CaCo2LaSi4 in Amm2; r2SCAN+rVV10; average DOS within approximately ±0.2 eV of the Fermi level: 0.569 states/eV per atom
InSeTl in C2/m, biaxially strained by +0.5% in the (001) plane; r2SCAN; average DOS within approximately ±0.2 eV of the Fermi level: 0.153 states/eV per atom
ScPtCuGa in F-43m; HSE12s; average DOS within approximately ±0.2 eV of the Fermi level: 0.382 states/eV per atom; average Fermi velocity: 6.994 10⁵ m/s
Co2CrCuO4 in C2/m, biaxially strained by +0.8% in the (001) plane; PBEsol; average DOS within approximately ±0.2 eV of the Fermi level: 0.251 states/eV per atom; spin polarization near EF: 12.64 %; largest single-site spin moment (m_max): 3.310 Bohr magnetons; E_strained − E_unstrained: 1.296 meV/atom; mean in-plane stress (negative in compression): 2.786 GPa
Mo2Te6W in C2/m; r2SCAN+rVV10; average DOS within approximately ±0.2 eV of the Fermi level: 0.525 states/eV per atom
ordered Sr0.5Ca0.5P2 in C2, at p = 1 GPa; vdW-DF3-opt1 (remark: doubtful: the k-mesh, or the interpolation on it, may be too coarse); average DOS within approximately ±0.2 eV of the Fermi level: 0.280 states/eV per atom
Cu3Zr5 in P4/mmm; MS-PBEl; average DOS within approximately ±0.2 eV of the Fermi level: 0.815 states/eV per atom
CaIPZr in R3m; r2SCAN (remark: doubtful: the average over energy may be far from the value at the Fermi level itself, and can even change the other way); average DOS within approximately ±0.2 eV of the Fermi level: 0.461 states/eV per atom
CrRuV6 in Cmmm, at p = 10 GPa; r2SCAN; average DOS within approximately ±0.2 eV of the Fermi level: 1.016 states/eV per atom
Cu2PbRhSc4 in R-3m; PBEsol; average DOS within approximately ±0.2 eV of the Fermi level: 0.772 states/eV per atom
AuZnZr6 in Pm-3; r2SCAN; average DOS within approximately ±0.2 eV of the Fermi level: 1.042 states/eV per atom
WAs2 (tungsten diarsenide) in Cmc21, uniaxial strain ∥ [001]: -0.5%; LDA; average DOS within approximately ±0.2 eV of the Fermi level: 0.217 states/eV per atom